Simulation summary

Q: What does PET-OMAD-S (machine-learned potential) give for AgHgPS3 (Cc)?
A: The formation energy is -0.17 eV/atom.

Task: estimate the r2SCAN result for orthorhombic YAl2GaN4 (yttrium aluminum gallium nitride) (Cmmm) (keeping the YScAl2N4 lattice).
Answer: computed smallest direct gap 2.206 eV